Crystal	System	Functional	Remark	O 1s XPS binding energy shift vs. the mean over O atoms in the defect-free film [eV]
amorphous InGaZnO4 (cooled at 270 K/ps)	O atom (neighbours Ga at 1.86 Å (which has 5 O), Zn at 1.94 Å (4 O), In at 2.13 Å (5 O); 2.62 Å from the defect) at an O vacancy (charge 0; the missing O was bonded to 2 Ga and 1 Zn; nearest metals Zn at 1.6 Å, Ga at 1.8 Å, Ga at 1.8 Å, Zn at 3.2 Å and In at 3.4 Å)	HSE06 ΔSCF on r2SCAN geometries	not checked against measurements; a learned potential made the glass	0.07